Simulation summary

A (10-10)-oriented surface of N3 Nb1 Ta2 [P-62m] (13.5 Å slab) was studied in PBE, where its electronic density of states near the Fermi level (within about 0.2 eV) equals 0.395 states/eV per atom. Within PBE, a (11-20)-oriented surface of B1 Be1 Ti1 [P-6m2] (6.6 Å slab) is found to have an electronic density of states near the Fermi level (within about 0.2 eV) of 0.776 states/eV per atom. A (001)-oriented surface of rocksalt yttrium antimonide (15.3 Å slab) was studied in r2SCAN+rVV10, where its electronic density of states near the Fermi level (within about 0.2 eV) equals 0.090 states/eV per atom. The (100) surface of rutile VO2 [P42/mnm] (6.9 Å film) was studied in PBE, where its electronic density of states near the Fermi level (within about 0.2 eV) equals 0.413 states/eV per atom, its spin polarization P close to the Fermi level equals 95.61 % and its max. atomic spin moment ms equals 1.485 Bohr magnetons. Within PBEsol, a (0001)-oriented surface of trivanadium tetrasulfide [P63/m] (8.0 Å slab) is found to have an electronic density of states near the Fermi level (within about 0.2 eV) of 0.876 states/eV per atom. The (010) surface of CoPtNiAl3 [Amm2] (8.2 Å film) was studied in PBEsol, where its electronic density of states near the Fermi level (within about 0.2 eV) equals 0.449 states/eV per atom, its spin polarization P close to the Fermi level equals -1.35 % and its max. atomic spin moment ms equals 0.249 Bohr magnetons. A (100)-oriented surface of C2 Nb1 Ta1 [C2/m] (6.3 Å slab) was studied in PBE, where its electronic density of states near the Fermi level (within about 0.2 eV) equals 0.420 states/eV per atom. Within PBE, a (010)-oriented surface of Mo4 V1 [Fmmm] (8.9 Å slab) is found to have an electronic density of states near the Fermi level (within about 0.2 eV) of 0.952 states/eV per atom. Within PW91, L1₀-ordered AuAg is found to have an electronic density of states near the Fermi level (within about 0.2 eV) of 0.295 states/eV per atom and an average vF of 12.25 10⁵ m/s. Within revPBE, the (110) surface of rock-salt CrN [Fm-3m] (8.6 Å film) (remark: not the ground state; doubtful: the cells may be in different spin or electronic states, so their differences needn't come from the stated change) is found to have an electronic density of states near the Fermi level (within about 0.2 eV) of 0.848 states/eV per atom, a spin polarization P close to the Fermi level of 10.17 % and a max. atomic spin moment ms of 1.792 Bohr magnetons. Within PBE, a (111)-oriented surface of niobium metal [Im-3m] (4.7 Å slab) is found to have an electronic density of states near the Fermi level (within about 0.2 eV) of 0.877 states/eV per atom. Within r2SCAN, the (010) surface of Pd3P [Pnma] (11.1 Å film) is found to have an electronic density of states near the Fermi level (within about 0.2 eV) of 0.313 states/eV per atom. Within PBEsol, a (001)-oriented surface of MnP-type platinum silicide (11.8 Å slab) is found to have an electronic density of states near the Fermi level (within about 0.2 eV) of 0.294 states/eV per atom. Within PBE+D3(BJ), a freestanding sheet of S4 V1 W1 [C2/m] (1-layer slab) is found to have an electronic density of states near the Fermi level (within about 0.2 eV) of 0.526 states/eV per atom. Within vdW-DF-C09, a (11-20)-oriented surface of WC-type tungsten mononitride (5.7 Å slab) is found to have an electronic density of states near the Fermi level (within about 0.2 eV) of 0.338 states/eV per atom. C1 N1 Ti2 [P4/mmm] was studied in PBEsol, where its electronic density of states near the Fermi level (within about 0.2 eV) equals 0.318 states/eV per atom and its average vF equals 5.920 10⁵ m/s. Within rSCAN, a (010)-oriented surface of Ge1 Si1 Sn2 [Cm] (5.5 Å slab) (remark: doubtful) is found to have an electronic density of states near the Fermi level (within about 0.2 eV) of 0.464 states/eV per atom. A freestanding sheet of Mo1 Nb1 Se4 [Pmma] (1-layer slab) was studied in r2SCAN+D3(BJ)-ATM, where its electronic density of states near the Fermi level (within about 0.2 eV) equals 0.543 states/eV per atom. A (11-20)-oriented surface of Ru1 Ta1 [R-3m] (5.8 Å slab) was studied in PBEsol, where its electronic density of states near the Fermi level (within about 0.2 eV) equals 1.214 states/eV per atom. A (100)-oriented surface of Al4 Cu1 Pt1 [I422] (12.1 Å slab) was studied in revPBE, where its electronic density of states near the Fermi level (within about 0.2 eV) equals 0.392 states/eV per atom. Within PBEsol, a (110)-oriented surface of Ge1 Ni2 Si1 [Pmm2] (6.8 Å slab) is found to have an electronic density of states near the Fermi level (within about 0.2 eV) of 0.378 states/eV per atom. A (110) slab of Ag1 Al2 Co1 (roughly 8 angstroms thick, using the ordered phase's crystallographic axes, outermost aluminum atoms replaced by tin) was studied in PBEsol (remark: doubtful), where its electronic density of states near the Fermi level (within about 0.2 eV) equals 0.478 states/eV per atom. Within PBE, a (001) slab of Co1 Pd1 (thickness ≈ 9 Å, indexed as {311} in the underlying cubic cell, Rh substituted for the outermost Pd) is found to have an electronic density of states near the Fermi level (within about 0.2 eV) of 1.221 states/eV per atom, a spin polarization P close to the Fermi level of -55.55 % and a max. atomic spin moment ms of 1.986 Bohr magnetons. BeCo [Pm-3m] was studied in LDA, where its electronic density of states near the Fermi level (within about 0.2 eV) equals 1.058 states/eV per atom, its average vF equals 3.256 10⁵ m/s, its spin polarization P close to the Fermi level equals -28.96 % and its max. atomic spin moment ms equals 0.238 Bohr magnetons. A (11-20)-oriented surface of EuGe2-type barium disilicide (6.1 Å slab) was studied in PBE, where its electronic density of states near the Fermi level (within about 0.2 eV) equals 0.572 states/eV per atom. A (110)-oriented surface of Cu1 Ge1 Li2 [F-43m] (4.2 Å slab) was studied in PBE, where its electronic density of states near the Fermi level (within about 0.2 eV) equals 0.295 states/eV per atom. Within r2SCAN, Mn2FeNi [P4/mmm] is found to have an electronic density of states near the Fermi level (within about 0.2 eV) of 0.496 states/eV per atom, an average vF of 2.551 10⁵ m/s, a spin polarization P close to the Fermi level of 67.61 % and a max. atomic spin moment ms of 3.349 Bohr magnetons. Within PBE+D3(BJ), a freestanding sheet of C12 Li1 [P6/mmm] (2-layer) is found to have an electronic density of states near the Fermi level (within about 0.2 eV) of 0.141 states/eV per atom. 6R-calcium disilicide was studied in PBEsol, where its electronic density of states near the Fermi level (within about 0.2 eV) equals 0.175 states/eV per atom. Within r2SCAN, a (001) film of FeCo2 (about 8 Å thick ({0001} on the underlying hexagonal axes), with Mn for the outermost Fe) is found to have an electronic density of states near the Fermi level (within about 0.2 eV) of 0.784 states/eV per atom, a spin polarization P close to the Fermi level of -65.30 % and a max. atomic spin moment ms of 3.575 Bohr magnetons. fcc gold was studied in LDA, where its electronic density of states near the Fermi level (within about 0.2 eV) equals 0.280 states/eV per atom and its average vF equals 13.45 10⁵ m/s. Within PBE, a (010)-oriented surface of Co1 Na2 O4 Ru1 [C2/m] (4.5 Å slab) (remark: doubtful) is found to have an electronic density of states near the Fermi level (within about 0.2 eV) of 0.474 states/eV per atom and a spin polarization P close to the Fermi level of -55.58 %.